DFT results

When BaBr₄H₂Sr in P1 (P1 ordering, 58% unlike pairs) is calculated with DFT (PBEsol), the energy relative to the Pm order is 5.010 meV/atom.
When BaSrTl4Te4 in P2/m is calculated with DFT-LDA, the mean electron mass is 0.38 electron masses.
We ran MACE-MPA-0 (machine-learned potential) on Au₂CTi₂ in R3̄m and found that its volume is 15.0 Å³ per atom.
When VMoCu14 in Imm2 is calculated with r²SCAN+rVV10, the theoretical band gap is 0.00 eV.
When Cd₃Hg₂Te₆Zn in P3m1 (+2.4% biaxial strain parallel to (0001), zero out-of-plane strain) is calculated with HSE06 hybrid DFT, the theoretical band gap is 0.65 eV.
We ran r²SCAN+rVV10 on Ba2PtPdPb4 in Amm2 and found that its density of states within about 0.2 eV of the Fermi level is 0.362 states/eV per atom.
We ran HSE06 hybrid DFT on GaSe₄Sr₂ in P2₁/c and found that its theoretical smallest direct gap is 1.711 eV.
We ran r2SCAN meta-GGA on Br₂ClRb₃ in P3̄m1 and found that its theoretical band gap is 4.97 eV.
We ran r2SCAN meta-GGA on NbCrN in P4/nmm (+0.5% uniaxial strain along [110]) and found that its theoretical band gap is 0.00 eV.
We ran r²SCAN+D3(BJ) on laitakarite (Bi₄Se₃) (uniaxial strain ∥ [112̄0]: +2.4%, transverse dimensions constant) and found that its energy relative to the unstrained cell is 4.349 meV/atom and its uniaxial stress, positive in tension is 1.849 GPa.
When Co2Ga3 in P-4c2 is calculated with DFT (PBEsol), the energy of formation is -0.18 eV per atom.
When FeHf₂Ni₉ in P4/mmm is calculated with MACE-MPA-0 (machine-learned potential), the bulk modulus is 188 GPa.
We ran HSEsol on Hg₃Se₄Te₂Zn₃ in P3m1 (uniaxial strain ∥ [0001]: -4.5%, transverse dimensions constant) and found that its theoretical band gap is 0.58 eV.
We ran CAM-B3LYP on BeCd₃S₄ in I4̄2m and found that its theoretical band gap is 5.39 eV.
When CoPdS3 in R3c is calculated with r2SCAN meta-GGA, the volume is 15.8 Å³ per atom.
We ran LDA+U on Ag₂MnS₄Si in I4̄2m (up-up-down spin configuration) and found that its largest spin moment on one atom is 4.445 μB and its energy relative to the parallel start is -2.858 meV per Mn atom.